Relaxed structures from a DFT study of a free-standing (111) film of 5 cation layers cut from cubic (Fm-3m) HfO2; with 2 H2O taken up on each face per 44 Å² cell

They can include metastable forms, forms that only their symmetry keeps from distorting, and reference structures, such as a clean host or a free molecule. Many lattices were held, and may come from another functional. Learned potentials proposed many of the starting structures, and made any amorphous part.

A film (8 H, 20 Hf and 44 O atoms), relaxed in r2SCAN+rVV10:
72
Lattice="7.1274 0 0 3.5637 6.1725 0 0 0 31.6" pbc="T T F"
H 7.235 2.01 7.003
H 6.139 5.952 7.423
O 7.063 1.57 7.836
O 6.032 5.108 7.871
H 7.421 4.459 8.131
H 5.699 1.081 8.284
O 8.201 4.04 8.621
O 4.97 0.785 8.929
O 2.29 1.211 9.31
O 3.663 4.282 9.262
Hf 7.614 2.289 9.659
Hf 3.887 2.359 9.845
Hf 5.406 5.352 9.789
O 5.849 3.258 9.938
Hf 9.149 5.252 10.045
O 7.251 0.362 10.48
O 7.216 5.617 10.838
O 1.974 3.209 10.855
O 4.326 1.983 11.746
O 4.987 4.931 12.062
O 9.273 5.297 12.213
O 7.067 2.261 12.271
Hf 3.789 0.169 12.737
Hf 0.197 0.283 12.761
Hf 8.822 3.272 12.9
O 2.1 1.22 12.963
Hf 5.411 3.212 13.03
O 7.197 4.434 13.573
O 5.365 1.049 13.847
O 3.478 3.561 13.869
O 4.174 6.055 14.74
O 8.417 2.834 15.099
O 5.559 3.204 15.183
O 3.341 0.153 15.264
Hf 3.634 4.257 15.767
Hf 7.167 4.348 15.798
Hf 5.106 1.177 15.875
Hf 1.693 1.1 16.044
O 9.066 5.297 16.033
O 3.505 2.327 16.583
O 6.884 1.482 16.846
O 5.211 5.109 16.867
O 7.554 3.962 17.773
O 4.776 0.774 18.173
O 1.847 1.1 18.174
O 3.186 4.197 18.321
Hf 6.993 2.121 18.751
Hf 3.457 2.217 18.89
Hf 4.96 5.229 18.891
O 5.341 3.199 19.08
Hf 8.669 5.162 19.057
O 6.967 0.219 19.63
O 6.726 5.605 19.833
O 8.565 2.976 19.856
O 3.756 1.895 20.887
O 8.843 5.161 21.164
O 4.692 4.873 21.335
O 6.547 2.093 21.418
Hf 8.375 3.12 21.848
Hf 6.747 6.132 21.763
Hf 6.847 0.127 21.92
O 1.584 1.086 22.291
Hf 4.964 3.072 22.333
O 6.904 4.28 22.65
O 4.732 0.861 22.951
O 2.905 3.368 23.032
H 2.965 4.127 23.662
H 4.913 0.731 23.891
O 10.427 5.816 23.886
O 5.188 3.164 24.316
H 4.074 5.76 24.45
H 6.02 3.552 24.597

A film (8 H, 20 Hf and 44 O atoms), relaxed in r2SCAN+rVV10:
72
Lattice="7.1274 0 0 3.5637 6.1725 0 0 0 31.6" pbc="T T F"
H 4.23 1.601 6.991
H 5.836 5.554 7.135
O 3.395 1.982 7.274
H 3.113 4.429 7.703
O 5.063 5.5 7.702
H 1.169 1.023 7.928
O 1.115 1.776 8.564
O 2.929 4.292 8.641
O 5.119 0.874 8.945
Hf 3.174 2.08 9.255
O 6.921 4.066 9.297
Hf 5.058 5.028 9.67
Hf 6.586 2.037 9.75
Hf 8.515 5.197 9.832
O 4.754 3.065 10.164
O 2.913 0.274 10.25
O 10.62 6.163 10.437
O 1.957 3.247 10.705
O 6.763 2.178 11.744
O 8.502 5.703 11.77
O 5.189 4.932 11.968
O 3.558 1.948 12.511
Hf 10.447 6.163 12.539
Hf 8.8 2.938 12.703
Hf 6.74 6.095 12.714
Hf 5.2 3.037 12.857
O 1.399 0.96 13.266
O 7.192 4.048 13.435
O 3.01 4.367 13.42
O 5.763 1.182 13.829
O 3.418 0.043 14.739
O 5.104 3.66 14.769
O 1.73 2.822 15.024
Hf 7.041 4.049 15.562
O 3.726 6.024 15.568
Hf 3.326 3.972 15.735
Hf 5.389 0.805 15.807
Hf 1.851 0.896 15.848
O 8.689 5.001 16.336
O 3.781 1.944 16.431
O 6.647 2.31 16.508
O 5.959 5.265 16.872
O 1.702 1.586 17.747
O 3.584 4.101 17.763
O 5.422 0.714 18.04
Hf 3.636 1.937 18.582
O 7.454 3.927 18.648
Hf 7.046 1.876 18.714
Hf 5.55 4.867 18.85
Hf 9.14 4.982 18.88
O 5.292 2.89 19.34
O 3.935 6.023 19.403
O 3.215 0.217 19.552
O 2.554 3.167 19.87
O 7.328 1.939 20.759
O 9.006 5.704 20.779
O 5.478 4.785 21.136
Hf 3.813 6.068 21.572
O 4.077 1.889 21.677
Hf 2.114 2.789 21.769
Hf 7.196 5.967 21.828
Hf 5.841 2.859 21.954
O 7.645 3.937 22.304
O 1.89 0.865 22.354
O 3.197 4.362 22.687
O 6.429 1.107 22.994
H 3.927 4.066 23.331
H 5.65 0.689 23.484
O 4.259 0.039 23.745
O 5.293 3.576 23.777
H 7.931 5.367 24.192
H 5.464 3.133 24.609

A film (8 H, 20 Hf and 44 O atoms), relaxed in r2SCAN+rVV10:
72
Lattice="7.1274 0 0 3.5637 6.1725 0 0 0 31.3" pbc="T T F"
H 2.984 1.733 7.002
H 8.293 4.798 6.986
O 3.725 2.159 7.437
O 9.046 5.231 7.392
H 5.76 1.309 7.699
H 4.006 4.346 7.699
O 5.919 1.347 8.652
O 4.119 4.465 8.652
O 1.849 1.076 9.093
O 7.187 4.157 9.069
Hf 3.756 2.176 9.433
Hf 9.11 5.267 9.383
Hf 7.447 2.253 9.808
Hf 5.667 5.335 9.808
O 4.008 0.253 10.151
O 2.216 3.356 10.152
O 5.326 3.083 10.555
O 10.662 6.164 10.558
O 7.491 2.274 11.803
O 5.708 5.363 11.803
O 3.507 2.032 12.161
O 8.858 5.122 12.203
Hf 0.065 0.044 12.608
Hf 5.417 3.134 12.609
Hf 3.722 0.101 12.821
Hf 1.943 3.183 12.82
O 5.638 1.212 13.29
O 3.863 4.288 13.29
O 1.653 0.962 13.626
O 6.994 4.047 13.626
O 3.791 0.146 14.839
O 2.016 3.221 14.838
O 5.182 2.999 15.186
O 10.536 6.09 15.154
Hf 1.75 1.018 15.669
Hf 7.1 4.106 15.668
Hf 5.394 1.049 15.812
Hf 3.599 4.157 15.812
O 7.303 2.168 16.33
O 5.521 5.251 16.328
O 3.356 1.945 16.634
O 8.689 5.022 16.625
O 5.525 1.03 17.847
O 3.65 4.277 17.85
O 6.916 4.003 18.144
O 1.497 0.87 18.177
Hf 3.421 1.985 18.649
Hf 8.803 5.092 18.685
Hf 7.057 2.07 18.823
Hf 5.313 5.088 18.821
O 3.624 0.066 19.317
O 1.857 3.117 19.308
O 5.045 2.913 19.475
O 10.421 6.026 19.736
O 7.046 2.371 20.887
O 5.565 4.923 20.88
O 3.334 1.945 21.032
O 8.407 4.858 21.175
Hf 5.084 2.943 21.566
Hf 10.484 6.056 21.72
Hf 3.406 0.027 21.759
Hf 1.719 2.957 21.767
O 1.455 0.838 22.308
O 5.318 0.979 22.284
O 3.501 4.124 22.289
O 5.844 3.408 23.533
H 6.775 3.077 23.734
O 8.358 3.165 23.732
H 6.001 4.388 23.724
O 6.905 5.701 23.711
H 7.698 5.321 24.106
H 1.591 2.489 24.314
